CuAu-ordered InGaP$_{2}$ (space group P-4m2), interstitial hydrogen (H$_{i}$), growth conditions most conducive to defect formation
functional: r²SCAN with HSE06 band edges
defect formation energy at the valence band maximum (q = +1): 1.03 eV
defect formation energy at the valence band maximum (q = -1): 3.39 eV

Ba2TmNbO6 (space group Fm-3m), O vacancy, in the growth that favours it most
functional: r²SCAN with HSE06 band edges
remark: further charges may be stable
defect formation energy at the valence band maximum (q = +2): -5.98 eV
defect formation energy at the valence band maximum (q = +1): -2.62 eV
defect formation energy at the valence band maximum (q = 0): 1.52 eV